pristine TiN(100), surface Ti atom (bonded to 5 N, and to C of the adsorbate; 0.1 Å above the adsorbate-free surface's top heavy atom) beside intact adsorbed pyridine, areal coverage of 0.86 per square nanometer; PBEsol ΔSCF on r²SCAN+rVV10 geometries (remark: its lab check passed, but had no case like this); XPS chemical shift of Ti 2p3/2 from the substrate component 0.17 eV